Simulation summary

Formula & Symmetry & Case & Method & Outward displacement of the outermost Sn atoms relative to the slab centre [Å] \\
\hline
orthorhombic Sn(SCN)F & Pnma & (011) surface, top layer Sn, then NF & r²SCAN+rVV10 & -0.23 \\